DFT results

compound & system & theory & remark & transition level above valence band of bixbyite In2O3 (+3/+2) [eV] \\
\hline
V_O + 2H near the interface of a-Al$_2$O$_3$ on bixbyite In$_2$O$_3$(001) & distance to interface 1: 7.3 Å, bixbyite In$_2$O$_3$ side & r2SCAN meta-GGA & one site in one model; a metastable level in HSE06; the passivant doesn't stay bonded at the defect; the same calculation in HSE06 missed its lab check & 1.25 \\